Calculated properties

Q: What does r2SCAN meta-GGA give for lithium on the zinc site (Li_Zn) in monoclinic indium gallium zinc oxide (No. 10) (net charge -1, row-wise ordering of Ga and Zn atoms)?
A: The Bader charge of one In atom 3.5 Å from the defect center is 1.93 e.

Task: estimate the r2SCAN meta-GGA result for a complex of carbon on the oxygen site and nitrogen on the oxygen site (C_O–N_O) in bixbyite diindium trioxide (charge state +3).
Answer: Bader charge of one In atom 3.4 Å from the defect center 1.90 e, Bader charge of one O atom 3.5 Å from the defect center -1.27 e, Bader charge of one In atom 3.6 Å from the defect center 1.84 e, Bader charge of one O atom 3.8 Å from the defect center -1.27 e, q_Bader(In) for one atom 4.0 Å from the defect center (lower of 2 distinct values at this distance) 1.66 e and net Bader charge of one indium atom located 4.0 Å from the center of the defect, for the higher-valued of 2 kinds of site there 1.92 e